[DFT-HSE06] intermetallic Ca2AgIn (P4/mmm, #123): N(E) within ~0.2 eV of E_F = 0.582 states/eV per atom
[PBEsol+SOC] intermetallic Zr2TiRh (P4/mmm, #123): N(E) within ~0.2 eV of E_F = 1.343 states/eV per atom
[LAK] calcium ruthenium rhodium phosphide CaRuRhP2 (I-4m2, #119): N(E) within ~0.2 eV of E_F = 0.374 states/eV per atom
[MS2] intermetallic LaAu2Pb2 (I4/mmm, #139): N(E) within ~0.2 eV of E_F = 0.342 states/eV per atom
[DFT-r2SCAN] HfTiCN (R3m, #160), fixed VTiCN cell: N(E) within ~0.2 eV of E_F = 0.238 states/eV per atom, Fermi velocity averaged over the Fermi surface = 8.045 10⁵ m/s, Drude plasma energy ħω_p averaged over directions = 7.081 eV, intraband plasma energy for polarisation parallel to the basal plane = 7.026 eV, intraband plasma energy for polarisation parallel to the c axis = 7.190 eV, ⟨ρλ⟩ (orientational average) = 8.596 10⁻¹⁶ Ω m²
[SCAN] intermetallic CaRuAl2 (P4/mmm, #123): N(E) within ~0.2 eV of E_F = 0.331 states/eV per atom, Fermi velocity averaged over the Fermi surface = 4.883 10⁵ m/s
[WC] L12 Ni3Pd (Pm-3m): N(E) within ~0.2 eV of E_F = 1.667 states/eV per atom, DOS spin polarization near E_F = -79.77 %, largest atomic spin magnetic moment = 0.715 μ_B
[DFT-HSE06] intermetallic Ir5Pt (Cmmm, #65), biaxial ε_∥ = +1%, (001) plane: N(E) within ~0.2 eV of E_F = 0.822 states/eV per atom, strain energy = 5.475 meV atom⁻¹, mean in-plane stress σ_∥ (positive = tensile) = 6.017 GPa
[optB88-vdW] intermetallic Zr3Au (P4/mmm, #123): N(E) within ~0.2 eV of E_F = 0.762 states/eV per atom, Fermi velocity averaged over the Fermi surface = 3.061 10⁵ m/s
[HSE06+D3(BJ)] Nb4C2SeSTe2 (Cm, #8), (100) biaxial strain, ε_∥ = +1.5%, ε_⊥ = 0: N(E) within ~0.2 eV of E_F = 0.122 states/eV per atom, strain energy = 7.619 meV atom⁻¹, mean in-plane stress σ_∥ (positive = tensile) = 4.750 GPa
[r2SCAN+rVV10] nickel zinc silicide NiZn2Si (I4/mmm, #139): N(E) within ~0.2 eV of E_F = 0.375 states/eV per atom, Fermi velocity averaged over the Fermi surface = 7.015 10⁵ m/s
[HISS] intermetallic Mo7Rh (P4/mmm, #123): N(E) within ~0.2 eV of E_F = 0.810 states/eV per atom
[DFT (LDA)] intermetallic TiRuNiAl (F-43m, #216), fixed TiRuRhAl cell: N(E) within ~0.2 eV of E_F = 0.749 states/eV per atom, Fermi velocity averaged over the Fermi surface = 3.258 10⁵ m/s, largest atomic spin magnetic moment = 0.000 μ_B
[TM] intermetallic MoNbAl6 (C2/m, #12): N(E) within ~0.2 eV of E_F = 0.223 states/eV per atom, DOS spin polarization near E_F = 11.45 %, largest atomic spin magnetic moment = 0.453 μ_B
[LAK] Ba2Sb (I4/mmm), -1.5% uniaxial strain along [110] (remark: doubtful): N(E) within ~0.2 eV of E_F = 0.413 states/eV per atom
[OFR2] lanthanum indium silicide LaInSi (Pmmm, #47): N(E) within ~0.2 eV of E_F = 0.383 states/eV per atom
[DFT-PBEsol] intermetallic Ni2AuSn2 (P3m1, #156), 9 GPa: N(E) within ~0.2 eV of E_F = 0.379 states/eV per atom
[DFT-r2SCAN] Sc2SiSe (P4/mmm, #123): N(E) within ~0.2 eV of E_F = 0.215 states/eV per atom, Fermi velocity averaged over the Fermi surface = 4.940 10⁵ m/s, Drude plasma energy ħω_p averaged over directions = 2.966 eV, intraband plasma energy for polarisation parallel to the basal plane = 2.872 eV, intraband plasma energy for polarisation parallel to the c axis = 3.144 eV, ⟨ρλ⟩ (orientational average) = 33.24 10⁻¹⁶ Ω m²
[DFT-HSE06] intermetallic Sr2IrCd (Cm, #8), biaxial ε_∥ = +1.5%, (001) plane: N(E) within ~0.2 eV of E_F = 0.623 states/eV per atom, Fermi velocity averaged over the Fermi surface = 4.432 10⁵ m/s, strain energy = 4.821 meV atom⁻¹, mean in-plane stress σ_∥ (positive = tensile) = 1.495 GPa
[DFT (LDA)] intermetallic TaWIr6 (P-6m2, #187): N(E) within ~0.2 eV of E_F = 0.428 states/eV per atom
[r2SCAN+SOC] intermetallic RuCu8 (I4/mmm, #139), 12 GPa: N(E) within ~0.2 eV of E_F = 0.603 states/eV per atom
[HISS] nickel boride NiB (Pnma, #62): N(E) within ~0.2 eV of E_F = 0.237 states/eV per atom
[DFT-HSE06] barium indium silicide Ba2InSi3 (Cm, #8): N(E) within ~0.2 eV of E_F = 0.266 states/eV per atom
[DFT-PBEsol] CuHf2Sb3 (P-4m2): N(E) within ~0.2 eV of E_F = 0.565 states/eV per atom